Relaxed structures from a DFT study of Ce in place of Hf at the 180° domain wall on (010) in polar orthorhombic (Pca21) Hf0.5Zr0.5O2

They can include metastable forms and reference structures, such as a clean host or a free molecule. Learned potentials proposed many of the starting structures, and made any amorphous part.

The defect with the wall at one place (CeHf35O144Zr36), relaxed in r2SCAN+rVV10:
216
Lattice="5.0629 5.2509 0 -5.0629 5.2509 0 -0.0001 0.0004 45.5355" pbc="T T T"
O -1.261 4.103 0.026
O 3.802 4.103 0.026
O -3.816 6.322 0.028
O 1.246 6.322 0.028
Hf 0.04 2.562 1.213
Zr -2.448 5.351 1.238
Zr 2.615 5.351 1.238
Hf 0.04 7.812 1.213
O 1.769 1.963 2.243
O 1.769 7.214 2.243
O -0.759 0.818 2.283
O -0.759 6.069 2.283
O -0.832 3.477 2.8
O -3.366 4.553 2.85
O 1.697 4.553 2.85
O -0.832 8.728 2.8
Zr -2.547 2.805 3.886
Zr 2.515 2.805 3.885
Hf -0.018 5.143 3.905
Hf -0.018 10.394 3.905
O -1.256 1.469 4.901
O -3.803 6.485 4.898
O 1.26 6.485 4.898
O -1.256 6.72 4.901
O 1.261 3.868 5.255
O -1.254 4.084 5.254
O 3.809 4.084 5.254
O 1.261 9.119 5.255
Hf -0.001 2.506 6.25
Zr -2.531 5.445 6.257
Zr 2.532 5.445 6.257
Hf -0.001 7.757 6.25
O 1.809 1.983 7.241
O 1.809 7.234 7.241
O -0.713 0.768 7.268
O -0.713 6.019 7.268
O -0.709 3.393 7.928
O -0.709 8.644 7.928
O -3.251 4.608 7.954
O 1.812 4.608 7.954
Zr -2.526 2.819 8.934
Zr 2.537 2.819 8.934
Hf 0.004 5.132 8.941
Hf 0.004 10.383 8.941
O -1.25 1.46 9.943
O -3.797 6.494 9.941
O 1.265 6.494 9.941
O -1.249 6.711 9.942
O 1.268 3.86 10.297
O -1.248 4.096 10.295
O 3.814 4.096 10.295
O 1.268 9.111 10.297
Hf -0.01 2.518 11.287
Zr -2.539 5.433 11.305
Zr 2.523 5.433 11.305
Hf -0.01 7.769 11.287
O 1.703 1.927 12.348
O 1.703 7.178 12.348
O -0.827 0.857 12.398
O -0.827 6.107 12.398
O -0.743 3.447 12.912
O -0.743 8.698 12.912
O -3.278 4.589 12.951
O 1.785 4.589 12.952
Zr -2.43 2.727 13.952
Hf -5.004 5.191 13.977
Hf 0.059 5.191 13.977
Zr -2.43 7.978 13.952
O -1.248 1.481 15.174
O 1.269 3.7 15.167
O -1.246 4.186 15.204
O 3.817 4.186 15.204
O -3.801 6.406 15.203
O 1.262 6.405 15.204
O -1.248 6.732 15.174
O 1.269 8.951 15.167
Hf -0.038 2.698 16.392
Zr -2.611 5.159 16.416
Zr 2.452 5.158 16.415
Hf -0.038 7.948 16.392
O -1.769 3.296 17.419
O -1.768 8.546 17.418
O 0.76 4.444 17.459
O 0.759 9.696 17.457
O 0.835 1.786 17.981
O -1.693 5.956 18.03
O 3.37 5.956 18.03
O 0.836 7.037 17.981
Hf 0.028 0.119 19.082
Hf 0.028 5.37 19.084
Zr -2.506 7.704 19.065
Zr 2.558 7.703 19.065
O 1.268 3.795 20.077
O -1.249 4.022 20.072
O 3.814 4.022 20.07
O 1.268 9.046 20.072
O -1.249 1.387 20.437
O -3.797 6.431 20.433
O 1.267 6.429 20.433
O -1.249 6.639 20.435
Hf 0.012 2.755 21.426
Zr -2.524 5.063 21.431
Zr 2.545 5.064 21.434
Hf 0.012 8.01 21.425
O -1.812 3.268 22.404
O 0.713 4.498 22.437
O -1.811 8.517 22.406
O 0.702 9.761 22.424
O 0.712 1.874 23.116
O -1.8 5.896 23.14
O 0.723 7.123 23.106
O 3.257 5.885 23.15
Hf 0.03 0.129 24.132
Hf 0.026 5.396 24.11
Zr -2.514 7.681 24.112
Zr 2.563 7.68 24.113
O 1.284 3.827 25.099
O -1.225 3.992 25.08
O 3.825 3.983 25.106
O 1.29 9.069 25.052
O -1.24 1.362 25.508
O -3.779 6.448 25.481
O 1.27 6.459 25.489
O -1.242 6.631 25.492
Hf 0.03 8.008 26.449
Hf 0.015 2.78 26.456
Zr -2.467 5.059 26.456
Zr 2.525 5.051 26.456
O -4.264 4.486 27.363
O 0.677 4.546 27.45
O -1.79 3.285 27.464
O -1.728 8.617 27.537
O 0.764 1.944 28.128
O -1.847 5.91 28.205
O 3.076 5.964 28.18
O 0.632 7.191 28.211
Ce -0.042 0.081 29.129
Hf -0.002 5.391 29.19
Zr -2.518 7.684 29.214
Zr 2.503 7.713 29.193
O 1.228 3.833 30.156
O -1.276 4.011 30.175
O 3.734 3.939 30.277
O 1.272 9.006 30.276
O -1.318 1.404 30.599
O 1.232 6.427 30.567
O -3.78 6.513 30.634
O -1.259 6.601 30.576
Hf -0.007 2.766 31.551
Zr -2.538 5.056 31.578
Zr 2.487 5.063 31.591
Hf -0.021 7.982 31.595
O -1.827 3.277 32.558
O 0.674 4.503 32.566
O -1.844 8.514 32.583
O 0.674 9.755 32.575
O 0.662 1.886 33.272
O -1.832 5.893 33.288
O 3.217 5.889 33.292
O 0.697 7.113 33.266
Hf -0.014 0.134 34.263
Hf -0.012 5.381 34.277
Zr -2.552 7.677 34.269
Zr 2.531 7.684 34.261
O 1.241 3.818 35.243
O -1.272 3.996 35.247
O 3.791 3.997 35.248
O 1.245 9.063 35.24
O -1.274 1.372 35.637
O -3.823 6.435 35.638
O 1.243 6.439 35.636
O -1.271 6.618 35.635
Hf -0.009 2.756 36.608
Zr -2.544 5.054 36.615
Zr 2.523 5.056 36.613
Hf -0.008 8.008 36.603
O -1.83 3.267 37.593
O 0.691 4.492 37.619
O -1.832 8.516 37.591
O 0.691 9.743 37.619
O 0.683 1.87 38.296
O -1.838 5.889 38.322
O 3.227 5.89 38.322
O 0.683 7.122 38.295
Hf -0.016 0.126 39.3
Hf -0.016 5.378 39.299
Zr -2.548 7.684 39.293
Zr 2.513 7.683 39.294
O 1.241 3.799 40.298
O -1.274 4.008 40.296
O 3.789 4.008 40.297
O 1.241 9.05 40.298
O -1.276 1.392 40.658
O -3.823 6.413 40.655
O 1.24 6.412 40.655
O -1.276 6.644 40.658
Hf 0.003 2.738 41.643
Hf 0.003 7.989 41.643
Zr -2.53 5.073 41.662
Zr 2.532 5.073 41.663
O -1.712 3.327 42.703
O -1.712 8.578 42.703
O 0.817 4.402 42.752
O 0.817 9.653 42.752
O 0.737 1.812 43.271
O -1.791 5.915 43.311
O 3.272 5.915 43.312
O 0.737 7.063 43.271
Hf -0.06 0.068 44.335
Zr 2.428 2.528 44.31
Hf -0.06 5.318 44.335
Zr 2.428 7.779 44.309
O -1.268 1.558 45.525
O 1.248 3.777 45.529
O -1.268 6.809 45.525
O 1.248 9.028 45.529

The defect with the wall at one place (CeHf35O144Zr36), relaxed in r2SCAN+rVV10:
216
Lattice="5.0629 5.2509 0 -5.0629 5.2509 0 -0.0001 0.0004 45.5355" pbc="T T T"
O -1.309 4.098 0.005
O 3.754 4.097 0.004
O -3.864 6.316 0.005
O 1.199 6.316 0.005
Hf -0.01 2.555 1.192
Zr -2.499 5.345 1.217
Zr 2.564 5.344 1.217
Hf -0.009 7.805 1.192
O 1.721 1.957 2.218
O 1.721 7.207 2.219
O -0.807 6.059 2.26
O 4.257 6.059 2.257
O -0.885 3.466 2.781
O -3.419 4.547 2.83
O 1.645 4.547 2.83
O -0.884 8.717 2.781
Zr -2.607 2.8 3.866
Zr 2.457 2.799 3.866
Hf -0.076 5.133 3.885
Hf -0.077 10.384 3.883
O -1.317 1.457 4.872
O -3.863 6.48 4.871
O 1.2 6.481 4.873
O -1.317 6.708 4.878
O 1.2 3.864 5.235
O -1.316 4.073 5.234
O 3.747 4.071 5.233
O 1.199 9.116 5.238
Hf -0.062 2.492 6.226
Zr -2.595 5.439 6.235
Zr 2.474 5.44 6.233
Hf -0.062 7.747 6.227
O 1.762 1.985 7.206
O -0.762 6.004 7.237
O 4.312 5.993 7.225
O 1.763 7.234 7.204
O -0.773 3.379 7.907
O 1.749 4.607 7.941
O -0.762 8.628 7.917
O -3.306 4.617 7.951
Zr -2.613 2.822 8.914
Zr 2.464 2.821 8.913
Hf -0.076 5.106 8.911
Hf -0.08 10.373 8.933
O 1.188 1.269 9.906
O -1.34 1.432 9.853
O 1.175 6.51 9.88
O -1.334 6.674 9.899
O 1.192 3.872 10.293
O -1.319 4.042 10.29
O 3.729 4.053 10.282
O 1.191 9.141 10.309
Hf -0.079 2.493 11.25
Zr 2.417 5.442 11.256
Zr -2.575 5.451 11.256
Hf -0.064 7.72 11.257
O -0.724 5.954 12.249
O 4.217 6.014 12.161
O 1.681 1.885 12.336
O 1.742 7.218 12.264
O -0.812 8.555 12.93
O -0.679 3.308 13.014
O -3.121 4.538 12.982
O 1.799 4.591 13.007
Ce -0.008 10.419 13.929
Zr -2.553 2.788 13.995
Zr 2.468 2.816 14.015
Hf -0.047 5.109 13.99
O 1.227 6.49 14.976
O -1.277 6.667 14.956
O -1.321 1.493 15.076
O -3.783 6.562 15.076
O 1.21 3.9 15.378
O 3.731 3.987 15.435
O -1.281 4.072 15.368
O 1.268 9.096 15.4
Hf -0.027 2.517 16.395
Zr -2.536 5.436 16.391
Zr 2.489 5.444 16.378
Hf -0.042 7.734 16.351
O 1.796 1.987 17.382
O -0.723 5.996 17.366
O 4.342 5.995 17.375
O 1.779 7.223 17.358
O -0.744 3.386 18.067
O -3.264 4.61 18.092
O 1.785 4.607 18.089
O -0.71 8.614 18.072
Zr -2.579 2.815 19.062
Zr 2.504 2.822 19.069
Hf -0.036 5.118 19.077
Hf -0.035 10.365 19.063
O -1.293 1.436 20.039
O -3.838 6.502 20.048
O 1.224 6.503 20.047
O -1.288 6.681 20.043
O 1.224 3.882 20.436
O -1.291 4.06 20.436
O 3.775 4.064 20.438
O 1.227 9.127 20.437
Hf -0.04 2.49 21.403
Zr -2.57 5.442 21.413
Zr 2.496 5.445 21.415
Hf -0.038 7.743 21.408
O 1.785 1.982 22.39
O -0.737 6.006 22.418
O 4.325 6.007 22.418
O 1.784 7.232 22.392
O -0.729 3.376 23.095
O -3.273 4.609 23.122
O 1.792 4.609 23.122
O -0.729 8.628 23.096
Zr -2.56 2.815 24.094
Zr 2.502 2.814 24.093
Hf -0.03 5.121 24.099
Hf -0.031 10.372 24.1
O -1.287 1.448 25.098
O -3.835 6.489 25.096
O 1.228 6.49 25.096
O -1.287 6.699 25.098
O 1.23 3.854 25.457
O -1.286 4.085 25.455
O 3.777 4.085 25.455
O 1.231 9.106 25.458
Hf -0.049 2.509 26.444
Hf -0.049 7.76 26.443
Zr -2.578 5.425 26.462
Zr 2.485 5.425 26.462
O 1.667 1.92 27.503
O 1.667 7.17 27.503
O -0.862 6.096 27.552
O 4.201 6.096 27.552
O -0.783 3.435 28.07
O -3.318 4.582 28.111
O 1.745 4.582 28.11
O -0.783 8.686 28.071
Zr -2.474 2.719 29.11
Zr 2.59 2.72 29.11
Hf 0.015 5.18 29.135
Hf 0.015 10.431 29.135
O -1.292 1.472 30.329
O 1.224 3.69 30.325
O -1.292 6.723 30.329
O 1.224 8.941 30.325
O -1.291 4.177 30.363
O 3.772 4.177 30.363
O -3.846 6.396 30.36
O 1.217 6.396 30.36
Hf -0.085 2.687 31.549
Hf -0.085 7.938 31.549
Zr -2.658 5.149 31.573
Zr 2.404 5.149 31.573
O -1.813 3.287 32.578
O 0.715 4.431 32.618
O -1.813 8.538 32.578
O 0.715 9.682 32.618
O 0.788 1.772 33.136
O 0.789 7.023 33.135
O -1.741 5.948 33.184
O 3.322 5.948 33.185
Hf -0.026 0.107 34.24
Hf -0.026 5.358 34.24
Zr -2.56 7.695 34.221
Zr 2.503 7.696 34.221
O 1.212 3.781 35.236
O -1.304 4.016 35.233
O 3.759 4.016 35.233
O 1.212 9.032 35.236
O -1.305 1.382 35.59
O -3.853 6.417 35.589
O 1.21 6.417 35.589
O -1.305 6.633 35.59
Hf -0.044 2.745 36.586
Zr -2.577 5.057 36.593
Zr 2.486 5.057 36.593
Hf -0.044 7.996 36.586
O -1.853 3.268 37.577
O 0.668 4.483 37.603
O -1.853 8.519 37.577
O 0.668 9.734 37.603
O 0.665 1.857 38.263
O -1.856 5.893 38.29
O 3.207 5.893 38.29
O 0.665 7.109 38.264
Hf -0.048 0.119 39.276
Hf -0.048 5.37 39.276
Zr -2.582 7.683 39.27
Zr 2.481 7.683 39.27
O 1.204 3.791 40.278
O -1.311 4.008 40.277
O 3.752 4.008 40.277
O 1.204 9.042 40.279
O -1.313 1.391 40.633
O -3.86 6.406 40.631
O 1.203 6.406 40.631
O -1.313 6.642 40.633
Hf -0.036 2.732 41.623
Zr -2.569 5.069 41.641
Zr 2.494 5.069 41.641
Hf -0.036 7.984 41.623
O -1.748 3.325 42.685
O 0.781 4.394 42.734
O -1.748 8.576 42.685
O 0.782 9.645 42.735
O 0.698 1.803 43.247
O 0.698 7.054 43.247
O -1.83 5.914 43.287
O 3.233 5.914 43.287
Zr 2.384 2.525 44.288
Hf -0.105 5.311 44.313
Hf 4.958 5.311 44.313
Zr 2.383 7.776 44.287
O -1.316 1.552 45.502
O 1.2 3.77 45.509
O -1.316 6.803 45.503
O 1.2 9.021 45.51

The defect with the wall at one place (CeHf35O144Zr36), relaxed in r2SCAN+rVV10:
216
Lattice="5.0629 5.2509 0 -5.0629 5.2509 0 -0.0001 0.0004 45.5355" pbc="T T T"
O -1.258 4.103 0.015
O 3.805 4.103 0.014
O -3.813 6.322 0.017
O 1.25 6.322 0.017
Hf 0.044 2.561 1.203
Zr -2.445 5.351 1.227
Zr 2.618 5.351 1.227
Hf 0.044 7.812 1.203
O 1.772 1.962 2.232
O 1.772 7.213 2.232
O -0.756 0.817 2.272
O -0.756 6.067 2.272
O -0.828 3.475 2.79
O -3.362 4.552 2.839
O 1.701 4.552 2.839
O -0.828 8.726 2.79
Zr -2.544 2.804 3.875
Zr 2.518 2.804 3.875
Hf -0.015 5.142 3.894
Hf -0.015 10.392 3.894
O -1.253 1.467 4.889
O -3.8 6.484 4.887
O 1.263 6.484 4.887
O -1.254 6.718 4.89
O 1.264 3.867 5.244
O -1.251 4.082 5.243
O 3.812 4.082 5.243
O 1.264 9.118 5.244
Hf 0.002 2.504 6.239
Zr -2.528 5.443 6.246
Zr 2.535 5.443 6.246
Hf 0.002 7.755 6.239
O 1.811 1.981 7.231
O 1.811 7.231 7.231
O -0.71 0.766 7.257
O -0.71 6.017 7.257
O -0.707 3.391 7.917
O -3.248 4.606 7.944
O 1.814 4.606 7.943
O -0.707 8.642 7.917
Zr -2.523 2.817 8.923
Zr 2.54 2.817 8.923
Hf 0.006 5.13 8.93
Hf 0.007 10.381 8.93
O -1.246 1.458 9.933
O -3.795 6.492 9.93
O 1.269 6.492 9.931
O -1.246 6.709 9.931
O 1.271 3.858 10.287
O -1.245 4.094 10.284
O 3.817 4.094 10.284
O 1.271 9.109 10.286
Hf -0.007 2.517 11.276
Zr -2.536 5.431 11.294
Zr 2.526 5.43 11.295
Hf -0.007 7.768 11.276
O 1.705 1.923 12.339
O 1.704 7.174 12.339
O -0.827 0.857 12.391
O -0.825 6.106 12.388
O -0.74 3.446 12.901
O -3.276 4.585 12.938
O 1.786 4.585 12.94
O -0.742 8.697 12.899
Zr -2.424 2.724 13.94
Zr -2.428 7.976 13.941
Hf -4.999 5.189 13.964
Hf 0.063 5.191 13.967
O -1.244 1.478 15.168
O 1.274 3.701 15.159
O -1.242 4.186 15.193
O 3.821 4.185 15.191
O -3.796 6.406 15.189
O 1.267 6.403 15.193
O -1.242 6.732 15.163
O 1.275 8.95 15.153
Hf -0.034 2.697 16.38
Zr -2.611 5.156 16.404
Zr 2.461 5.158 16.406
Hf -0.033 7.951 16.379
O -1.768 3.292 17.403
O -1.767 8.542 17.405
O 0.751 9.706 17.433
O 0.765 4.441 17.451
O 0.833 1.787 17.973
O 3.368 5.943 18.033
O -1.69 5.954 18.022
O 0.843 7.037 17.965
Hf 0.039 0.111 19.084
Hf 0.036 5.379 19.062
Zr -2.507 7.702 19.052
Zr 2.571 7.699 19.055
O -1.228 4.017 20.05
O 1.284 9.045 20.025
O 1.281 3.804 20.072
O 3.822 4.008 20.078
O -1.244 1.379 20.444
O -3.784 6.433 20.416
O 1.263 6.446 20.427
O -1.247 6.648 20.431
Hf 0.008 2.778 21.419
Zr -2.471 5.072 21.416
Zr 2.52 5.059 21.418
Hf 0.026 8.005 21.412
O -4.254 4.482 22.331
O -1.782 3.295 22.431
O 0.686 4.545 22.417
O -1.716 8.628 22.507
O 0.779 1.938 23.076
O 3.091 5.978 23.129
O -1.832 5.921 23.156
O 0.645 7.187 23.166
Ce -0.041 0.08 24.087
Hf 0 5.392 24.15
Zr -2.515 7.689 24.174
Zr 2.506 7.719 24.152
O 1.228 3.833 25.118
O -1.276 4.017 25.138
O 3.734 3.944 25.24
O 1.272 9.008 25.236
O 1.233 6.429 25.527
O -1.258 6.606 25.535
O -1.317 1.408 25.558
O -3.78 6.514 25.592
Hf -0.006 2.767 26.512
Zr -2.538 5.06 26.539
Zr 2.487 5.067 26.552
Hf -0.02 7.985 26.556
O -1.827 3.279 27.518
O 0.675 4.506 27.527
O -1.843 8.516 27.544
O 0.674 9.758 27.535
O 0.665 1.888 28.232
O -1.83 5.896 28.249
O 0.698 7.116 28.227
O 3.219 5.892 28.253
Hf -0.011 0.138 29.224
Hf -0.009 5.384 29.238
Zr -2.549 7.679 29.23
Zr 2.534 7.686 29.222
O 1.244 3.822 30.202
O -1.27 3.997 30.205
O 3.793 3.998 30.207
O 1.248 9.068 30.198
O -1.272 1.372 30.599
O -3.821 6.44 30.6
O 1.246 6.445 30.598
O -1.269 6.617 30.598
Hf -0.008 2.76 31.568
Zr -2.542 5.055 31.573
Zr 2.524 5.057 31.572
Hf -0.007 8.013 31.562
O -1.841 3.262 32.544
O -1.842 8.512 32.542
O 0.68 4.503 32.569
O 0.68 9.753 32.57
O 0.679 1.879 33.262
O -1.842 5.886 33.288
O 3.223 5.887 33.288
O 0.679 7.13 33.261
Hf -0.006 0.135 34.262
Hf -0.006 5.387 34.261
Zr -2.538 7.68 34.254
Zr 2.524 7.679 34.255
O 1.25 3.817 35.233
O -1.266 3.994 35.232
O 3.797 3.994 35.232
O 1.25 9.068 35.234
O -1.268 1.37 35.629
O -3.814 6.441 35.627
O 1.248 6.441 35.627
O -1.268 6.621 35.629
Hf -0.003 2.759 36.595
Zr -2.535 5.056 36.602
Zr 2.527 5.056 36.602
Hf -0.003 8.01 36.595
O -1.827 3.269 37.581
O 0.694 4.496 37.607
O -1.827 8.52 37.581
O 0.694 9.747 37.607
O 0.686 1.874 38.286
O -1.835 5.891 38.312
O 3.228 5.891 38.312
O 0.686 7.125 38.286
Hf -0.012 0.129 39.289
Hf -0.012 5.379 39.289
Zr -2.545 7.686 39.282
Zr 2.518 7.686 39.282
O 1.245 3.801 40.287
O -1.27 4.011 40.286
O 3.793 4.011 40.286
O 1.245 9.052 40.287
O -1.273 1.395 40.647
O -3.819 6.415 40.644
O 1.244 6.415 40.644
O -1.273 6.646 40.647
Hf 0.007 2.74 41.633
Hf 0.007 7.991 41.633
Zr -2.526 5.075 41.651
Zr 2.536 5.075 41.651
O -1.708 3.329 42.693
O -4.241 4.403 42.742
O 0.822 4.403 42.742
O -1.708 8.58 42.693
O 0.742 1.813 43.26
O -1.787 5.917 43.3
O 3.276 5.918 43.3
O 0.742 7.064 43.26
Hf -0.057 0.069 44.324
Zr 2.432 2.529 44.299
Hf -0.057 5.319 44.324
Zr 2.432 7.78 44.299
O -1.265 1.558 45.514
O 1.251 3.777 45.519
O -1.265 6.809 45.514
O 1.251 9.028 45.519

The defect with the wall at one place (CeHf35O144Zr36), relaxed in r2SCAN+rVV10:
216
Lattice="5.0629 5.2509 0 -5.0629 5.2509 0 -0.0001 0.0004 45.5355" pbc="T T T"
O -1.28 4.101 0.019
O 3.783 4.101 0.019
O -3.835 6.319 0.02
O 1.228 6.319 0.02
Hf 0.023 2.557 1.208
Zr -2.467 5.348 1.232
Zr 2.596 5.348 1.232
Hf 0.023 7.808 1.208
O 1.753 1.96 2.236
O 1.753 7.211 2.236
O -0.775 0.811 2.276
O -0.775 6.062 2.276
O -0.848 3.47 2.797
O -3.382 4.549 2.846
O 1.681 4.549 2.846
O -0.848 8.721 2.797
Zr -2.566 2.801 3.882
Zr 2.497 2.801 3.882
Hf -0.037 5.137 3.901
Hf -0.037 10.388 3.901
O -1.275 1.461 4.895
O -3.821 6.482 4.892
O 1.242 6.482 4.892
O -1.274 6.712 4.895
O 1.242 3.865 5.253
O -1.273 4.076 5.252
O 3.79 4.076 5.252
O 1.242 9.116 5.253
Hf -0.017 2.497 6.247
Hf -0.017 7.748 6.247
Zr -2.548 5.441 6.253
Zr 2.515 5.441 6.253
O 1.804 1.984 7.229
O 1.804 7.234 7.23
O -0.717 0.753 7.256
O -0.717 6.004 7.256
O -0.722 3.381 7.933
O -0.722 8.631 7.933
O -3.263 4.607 7.959
O 1.799 4.607 7.959
Zr -2.553 2.82 8.935
Zr 2.51 2.82 8.935
Hf -0.022 5.118 8.942
Hf -0.022 10.369 8.942
O -1.274 1.437 9.917
O -3.821 6.505 9.915
O 1.242 6.504 9.916
O -1.274 6.688 9.918
O 1.243 3.88 10.309
O -1.273 4.062 10.307
O 3.79 4.061 10.307
O 1.243 9.13 10.309
Hf -0.019 2.492 11.279
Zr -2.55 5.446 11.286
Zr 2.513 5.446 11.286
Hf -0.019 7.742 11.279
O -0.712 0.752 12.288
O 1.808 1.985 12.262
O -0.713 6.004 12.291
O 1.808 7.235 12.263
O -0.706 3.377 12.97
O -3.248 4.611 12.997
O 1.815 4.61 12.997
O -0.706 8.628 12.97
Zr -2.539 2.818 13.968
Zr 2.525 2.817 13.968
Hf -0.008 5.121 13.975
Hf -0.008 10.372 13.974
O -1.264 1.445 14.961
O -3.81 6.497 14.962
O 1.254 6.495 14.966
O -1.261 6.697 14.967
O 1.257 3.865 15.338
O -1.261 4.078 15.334
O 3.802 4.076 15.332
O 1.255 9.115 15.337
Hf -0.016 2.503 16.319
Zr -2.546 5.435 16.331
Zr 2.52 5.432 16.33
Hf -0.017 7.756 16.32
O 1.747 1.948 17.348
O -0.772 0.802 17.37
O -0.781 6.062 17.393
O 1.743 7.189 17.352
O -0.732 3.428 17.966
O -3.265 4.583 17.996
O 1.794 4.585 18.007
O -0.735 8.671 17.968
Zr -2.481 2.77 18.989
Zr 2.59 2.766 18.997
Hf 0.039 5.15 19.004
Hf 0.034 10.409 19.009
O -1.168 1.53 20.076
O -3.726 6.394 20.119
O 1.319 6.399 20.148
O -1.186 6.769 20.138
O 1.242 3.723 20.281
O -1.266 4.174 20.312
O 3.787 4.188 20.295
O 1.228 8.973 20.257
Zr -2.55 5.326 21.45
Hf -0.049 2.616 21.455
Zr 2.464 5.275 21.458
Hf -0.009 7.851 21.47
O 1.26 1.611 22.712
O -3.671 4.158 22.716
O 3.712 6.409 22.65
O -1.14 3.66 22.829
O 1.323 4.268 22.784
O -1.295 6.292 22.756
O 1.185 6.834 22.797
O -1.236 8.881 22.754
Ce -0.009 0.029 24.033
Zr -2.511 2.635 23.998
Hf -0.002 5.262 24.042
Zr -2.515 7.865 24.061
O 1.183 3.71 25.207
O 3.694 4.086 25.285
O -1.303 4.17 25.256
O -1.32 6.73 25.349
O 1.25 8.917 25.259
O -1.368 1.505 25.38
O 1.161 6.344 25.408
O -3.831 6.453 25.476
Hf -0.082 2.728 26.521
Zr 2.395 5.11 26.549
Hf -0.082 7.946 26.524
Zr -2.615 5.104 26.553
O -1.838 3.295 27.544
O 0.676 9.716 27.548
O 0.68 4.452 27.57
O -1.836 8.53 27.553
O 0.74 7.06 28.149
O 0.711 1.83 28.172
O -1.783 5.935 28.189
O 3.265 5.929 28.183
Hf -0.035 0.119 29.207
Hf -0.032 5.373 29.229
Zr -2.572 7.694 29.208
Zr 2.503 7.69 29.205
O 1.211 3.802 30.208
O -1.304 4.01 30.205
O 3.758 4.011 30.207
O 1.212 9.048 30.196
O -1.304 1.377 30.574
O -3.853 6.425 30.578
O 1.213 6.432 30.577
O -1.302 6.628 30.575
Hf -0.042 2.751 31.562
Zr -2.576 5.057 31.568
Zr 2.49 5.057 31.57
Hf -0.041 8.007 31.56
O -1.866 3.261 32.541
O -1.865 8.513 32.543
O 0.656 4.495 32.57
O 0.657 9.746 32.569
O 0.66 7.121 33.249
O 0.661 1.87 33.251
O -1.861 5.888 33.277
O 3.205 5.888 33.278
Hf -0.032 0.131 34.258
Hf -0.033 5.382 34.257
Zr -2.565 7.678 34.25
Zr 2.497 7.678 34.25
O 1.223 3.812 35.233
O -1.294 3.993 35.23
O 3.769 3.993 35.231
O 1.222 9.063 35.233
O -1.295 1.369 35.624
O -3.841 6.436 35.623
O 1.221 6.436 35.622
O -1.295 6.62 35.624
Hf -0.03 2.755 36.594
Zr -2.562 5.054 36.601
Zr 2.501 5.054 36.601
Hf -0.03 8.006 36.594
O -1.851 3.267 37.58
O 0.67 4.492 37.607
O -1.851 8.518 37.581
O 0.67 9.743 37.607
O 0.663 1.87 38.283
O -1.857 5.889 38.31
O 3.205 5.889 38.31
O 0.663 7.121 38.283
Hf -0.036 0.126 39.289
Hf -0.036 5.376 39.289
Zr -2.569 7.684 39.283
Zr 2.494 7.683 39.283
O 1.22 3.798 40.288
O -1.295 4.008 40.287
O 3.768 4.008 40.287
O 1.22 9.049 40.288
O -1.297 1.393 40.647
O -3.844 6.412 40.644
O 1.219 6.412 40.644
O -1.297 6.644 40.647
Hf -0.017 2.737 41.635
Hf -0.017 7.988 41.635
Zr -2.55 5.073 41.654
Zr 2.512 5.073 41.654
O -1.731 3.327 42.695
O 0.798 4.401 42.744
O -1.732 8.578 42.695
O 0.798 9.652 42.744
O 0.72 1.81 43.262
O -1.808 5.915 43.302
O 3.255 5.915 43.302
O 0.719 7.061 43.262
Zr 2.41 2.526 44.303
Hf -0.079 5.316 44.328
Hf 4.984 5.317 44.328
Zr 2.41 7.777 44.303
O -1.287 1.555 45.518
O 1.229 3.774 45.523
O -1.287 6.806 45.518
O 1.229 9.025 45.523
